DFT results

## monoclinic BaGa2MoS6 (C2/c)
r²SCAN results
largest site-resolved magnetic moment: 1.30 μ_B
magnetisation μ0M: 0.00 T
lowest energy among non-FM spin configurations, referenced to FM: -8 meV per magnetic atom